Calculated properties

Formula, Case, Method, Remark, Result
O vacancy with 2 N in place of 2 O beside it near the interface of Al2O3 on GaN(0001), "0.8 Å into the amorphous Al2O3 from interface 1, the Ga face, (0001), of GaN against Al2O3", HISS, one site in one model; one charge is only metastable; the defect moves or rebonds away from this site; includes a wider rearrangement of the stack; its depth differs with its charge; the same calculation in HSE06 missed its lab check, transition level above valence band of GaN (0/-1) 5.97 eV; transition level above valence band of GaN (0/-2) 4.53 eV
dangling bond of N3≡Ga• type near the GaN(1-100)/Si3N4 interface, 0.6 Å into the GaN from interface 1, TASK, one site in one model; the same calculation in HSE06 failed its lab check on Si and SiC, transition level above valence band of GaN (+1/0) 2.70 eV